First-principles data

With r²SCAN, we obtain for a pair of substitutional aluminum (replacing molybdenum) and interstitial hydrogen atoms in molybdenum (Im-3m) (108-site supercell, pair separation 1.81 Å, 2 common host neighbors, H coordinated by 3 Mo) a relaxation volume change ΔV_rel on pairing of -0.4 Å3, a largest shift in position of any host atom of 0.06 Å, a partial charge on aluminum from Bader analysis of 1.22 e, a minimum Al-Mo distance of 2.68 Å, an off-centre shift of aluminum relative to its lattice site of 0.14 Å and a partial charge on hydrogen from Bader analysis of -0.68 e.
With r²SCAN, we obtain for the Ir-H pair (Ir on Cu's site and interstitial H) in Cu (Fm-3m) (108-site supercell, 1.69 Å apart, sharing 3 host neighbours, H beside 3 Cu) a relaxation volume change ΔV_rel on pairing of 1.6 Å3, a largest shift in position of any host atom of 0.15 Å, a partial charge on iridium from Bader analysis of -0.57 e, a minimum Ir-Cu distance of 2.54 Å, an off-centre shift of iridium relative to its lattice site of 0.06 Å and a partial charge on hydrogen from Bader analysis of -0.22 e.
With r²SCAN, we obtain for the Al-N pair (Al on Rh's site and interstitial N) in Rh (Fm-3m) (108-site supercell, 4.27 Å apart, sharing 1 host neighbour, N beside 6 Rh) a relaxation volume change ΔV_rel on pairing of -0.2 Å3, a largest shift in position of any host atom of 0.12 Å, a partial charge on aluminum from Bader analysis of 2.08 e, a minimum Al-Rh distance of 2.62 Å, an off-centre shift of aluminum relative to its lattice site of 0.02 Å and a partial charge on nitrogen from Bader analysis of -0.88 e.
With r²SCAN, we obtain for the C_i-H_i defect pair in cobalt (Fm-3m) (supercell: 108 sites, separation: 4.98 Å, shared host neighbors: none, Co neighbors: 6 for C, 6 for H) a relaxation volume change ΔV_rel on pairing of 0.0 Å3, a largest shift in position of any host atom of 0.11 Å, a partial charge on carbon from Bader analysis of -0.95 e, a minimum C-Co distance of 1.86 Å, a partial charge on hydrogen from Bader analysis of -0.33 e and a minimum H-Co distance of 1.79 Å.
With r²SCAN, we obtain for the Si-H pair (Si on Ru's site and interstitial H) in Ru (P63/mmc) (96-site supercell, 4.46 Å apart, sharing 1 host neighbour, H beside 6 Ru) a relaxation volume change ΔV_rel on pairing of -0.1 Å3, a largest shift in position of any host atom of 0.05 Å, a partial charge on silicon from Bader analysis of 0.35 e, a minimum Si-Ru distance of 2.60 Å, an off-centre shift of silicon relative to its lattice site of 0.01 Å and a partial charge on hydrogen from Bader analysis of -0.20 e.
With r²SCAN, we obtain for the defect pair formed by two off-centre N-on-Ni substitutionals in nickel monosilicide (Pnma) (MnP type structure, 96-site supercell, 3.50 Å apart, on lattice sites 2.69 Å apart, sharing no host neighbours, each N beside 3 Si and 1 Ni) a relaxation volume change ΔV_rel on pairing of -2.9 Å3, a largest shift in position of any host atom of 0.26 Å, a partial charge on nitrogen from Bader analysis of -2.16 e, a minimum N-Si distance of 1.81 Å and an off-centre shift of nitrogen relative to its lattice site of 0.98 Å.